First-principles data

formula & space group & functional & remark & result \\
\hline
Sc2W3Si4 & P21/c & r²SCAN & - & ε_2 at 0.5 eV excluding the intraband (Drude) term 82; ε_2 at 0.75 eV excluding the intraband (Drude) term 42; ε_2 at 1 eV excluding the intraband (Drude) term 32; ε_2 at 1.25 eV excluding the intraband (Drude) term 29; ε_2 at 1.5 eV excluding the intraband (Drude) term 26; ε_2 at 2 eV excluding the intraband (Drude) term 20 \\
Ca₂H₃B₅O₁₁ & C2 & HSE06 & - & calculated smallest direct gap 7.55 eV; calculated band-gap energy (incl. SOC) 7.37 eV \\
VAlKBr₆ & P-31c & r2SCAN+U+rVV10 & - & valence-band separation E_v1 − E_v2 within the VBM spin channel 0.00 eV \\
NH4Sn(SO4)F & P21/c & r2SCAN+rVV10 & - & 2p orbital population per N atom (occupied states) 4.2; occupied N 2p band center relative to the valence band maximum -7.20 eV; 1s orbital population per H atom (occupied states) 0.4; occupied H 1s band center relative to the valence band maximum -7.37 eV; 5s orbital population per Sn atom (occupied states) 1.7; occupied Sn 5s band center relative to the valence band maximum -2.89 eV \\
MgBa₂F₆ & P2₁/c & r²SCAN & - & mean atoms-in-molecules (AIM) basin volume for Ba 24.2 Å³; mean atoms-in-molecules (AIM) basin volume for Mg 4.3 Å³; mean atoms-in-molecules (AIM) basin volume for F 16.3 Å³ \\
ordered Mn₃Ge₀.₅Si₀.₅ & P4/mmm & r²SCAN & - & G 92.9 GPa; modulus of elasticity 228 GPa; transverse contraction ratio 0.23; density 7.19 g/cm³; K 138 GPa; universal anisotropy factor A_U 0.65 \\
Al₂Si₂O₉H₄ & Cc & r2SCAN + spin-orbit coupling & - & bandgap (r2SCAN, SOC included) 5.94 eV \\
TiCrC & P-62m & r²SCAN & - & interband ε_2 averaged over 800–2500 nm 25 \\
FePbTlF₆ & P3 & r2SCAN+U & - & in-plane (ab) hole effective mass 3.0 m₀; c-axis hole mass m_h,c 6.3 m₀ \\
In₂Pt₆B & Fm-3m & r²SCAN & - & E_f -0.46 eV per atom \\
FrHgCmSe₃ & Cmcm & r2SCAN+rVV10 & - & CBM effective mass 0.27 m₀ \\
EuPtSi & P213 & r²SCAN & metallic, and in good metals electrons carry most of the heat & K/μ 3.36; v_l 3.71 km/s; transverse wave speed c_T 1.71 km/s; v_m 1.93 km/s; T_Debye 205 K; minimum lattice contribution to the thermal conductivity 0.51 W/mK \\
Na₂KP & Pmmn & r2SCAN+rVV10 shifted to the HSE06 gap & - & calculated offset of the absorption onset above the band gap 0.18 eV; direct absorption onset at α = 10 μm⁻¹ 2.10 eV; absorption coefficient at 589 nm from direct transitions 10 per μm; η_max of an ideal 0.5 μm thick solar cell (direct transitions only) 27.0 % \\
IrPd3Pt4 & I4/mmm & r²SCAN & - & C11 326 GPa; C12 215 GPa; C13 211 GPa; C33 311 GPa; C44 90.4 GPa; C66 109 GPa \\
HgCa₂Tl₃F₉ & P-3m1 & r²SCAN & - & average net Bader charge per Tl atom 0.88 e; average net Bader charge per Ca atom 1.66 e; average net Bader charge per Hg atom 1.32 e; average net Bader charge per F atom -0.81 e \\
Ag₂BaSeS & I4cm & r2SCAN+rVV10 & - & in-plane (ab) electron effective mass 0.18 m₀; conduction-band effective mass along c 0.30 m₀ \\
ScPdAcTe₃ & P2₁/m & r2SCAN+rVV10 & - & 4d orbital population per Pd atom (occupied states) 9.4; occupied Pd 4d band center relative to the Fermi level -2.54 eV; 3d orbital population per Sc atom (occupied states) 1.8; occupied Sc 3d band center relative to the Fermi level -2.79 eV; 6d orbital population per Ac atom (occupied states) 2.1; 5f orbital population per Ac atom (occupied states) 0.5 \\
Ba3Cd2Sb4 & C2/m & r2SCAN+rVV10 & - & C44 29.6 GPa; C55 25.0 GPa; C66 19.5 GPa; C15 5.4 GPa; C25 0.2 GPa; C35 3.2 GPa \\
SnMnZnF₆ & P-31c & r2SCAN+U & - & ∂E_g/∂p -41.0 meV/GPa; calculated change in band gap per unit volumetric strain 2.77 eV; logarithmic derivative of the magnetic moment with respect to volume 0.00; K 67.6 GPa \\
La10Sn3Te3 & P-62m & r²SCAN & - & N(E_F) 0.66 per eV per atom \\
Sc₆ZnS₅ & C2/m & r²SCAN & - & C46 21.5 GPa \\
K2NiF4-type CdCs₂Cl₄ & - & r2SCAN+rVV10 shifted to the HSE06 gap & - & refractive index perpendicular to the c axis at 589 nm 1.72; real part of the refractive index for E ∥ c at 589 nm 1.73 \\
VS3 & P21/m & r2SCAN+rVV10 & - & effective hole mass along the ab-plane normal 1.3 m₀; hole mass along the b-axis 1.4 m₀; m_h* (∥ a) 4.6 m₀ \\
GaAg₂Mg & P4/mmm & r²SCAN & - & wavelength of the reflectance dip 510 nm; reflectivity at the dip wavelength 67 % \\